WC predicts that tetragonal AlNbO4 (space group I41md) (under +2.25% shear between [001] and [100]) has a theoretical band-gap energy of 2.16 eV.
r2SCAN gives orthorhombic LaCuIn3 (space group Fmm2) a theoretical band-gap energy of 0.00 eV.
sX-LDA gives monoclinic BaSb (space group C2/m) a theoretical band-gap energy of 0.00 eV.
DD-r2SCANH predicts that InAl5PAs5 (space group Pmm2) (at 2 GPa) has a theoretical band-gap energy of 2.08 eV.
HSE06 gives hexagonal LaCu2Ga3 (space group P6/mmm) (+1.6% equibiaxial strain in (10-10), other strain components zero) a theoretical band-gap energy of 0.00 eV.
GW (G0W0 from r2SCAN) predicts that monoclinic Y2C3N6 (space group C2/m) has a theoretical band-gap energy of 4.17 eV.
PBEsol gives monoclinic Cu2ZnSnS2TeSe (space group Cm) a theoretical band-gap energy of 0.00 eV.
HSE06 gives Ru4Ni2Al3Ga3 (space group I4/mmm) a theoretical band-gap energy of 0.00 eV.
HSE06 gives orthorhombic Li5NBr2 (space group Immm) (under +1.12% shear between [010] and [100]) a theoretical band-gap energy of 3.36 eV.
HSE06 predicts that cubic Ag3SO4F (space group P-43m) (uniaxially strained by -3% along [110], zero transverse strain) has a theoretical band-gap energy of 2.59 eV.
LC-ωPBE predicts that Tl2SBr2Cl4 (space group I4/mmm) has a theoretical band-gap energy of 6.88 eV.
Experiment gives WO3 (P21/c) a band gap of 2.7 eV (indirect). HISS+SOC predicts that monoclinic WO3 (space group P21/c) (remark: doubtful: the cells may differ in a second way, such as a distortion that only some of them made, so their differences needn't come from the stated change) has a theoretical band-gap energy of 3.36 eV.